formula	case	theory	remark	onset of the O K-edge absorption (where the cross-section reaches 0.25 Mb) [eV]	centroid of the O K-edge absorption (over 528 to 548 eV) [eV]	peak energy of the O K-edge absorption (1st of 2 peaks) [eV]	peak energy of the O K-edge absorption (2nd of 2 peaks) [eV]
melt-quenched amorphous InGaZnO₄ (quench rate 270 K/ps)	O atom (neighbours Ga at 1.86 Å (which has 4 O), Zn at 2.05 Å (5 O), Ga at 2.06 Å (3 O), In at 2.36 Å (5 O); 2.63 Å from the defect) at an O vacancy (charge 0; the missing O was bonded to 2 In, 1 Ga and 1 Zn; nearest metals Ga at 1.5 Å, Zn at 2.2 Å, In at 2.3 Å, In at 2.8 Å and Ga at 3.3 Å), 1 eV broadening, energy scale calibrated to ZnO's measured peak	LAK with a full core hole on r²SCAN geometries	such values missed their lab check; a learned potential made the glass	531.70	538.32	536.0	540.7